crystal  symmetry  method  result
Dy2ScNbO7  Imma  r2SCAN meta-GGA  bulk modulus 183 GPa
Ag2HgSnTeSe3  Cm  r2SCAN meta-GGA  calculated band gap 0.0 eV
CaMg8Zn15S24  P1  r2SCAN meta-GGA  bulk modulus 69 GPa
Ba4Nb3O10  I4/mmm  the RPA on the rivals' mixture (on r2SCAN's orbitals)  energy above the rivals' mixture by the RPA -1 meV per atom